Calculated properties

crystal  space group  theory  remark  bulk ballistic G/A along [110] (T = 300 K) [×10¹⁵ S/m²]
TaC  Fm-3m  RPBE on rescaled r2SCAN geometries  not checked against measurements  1.06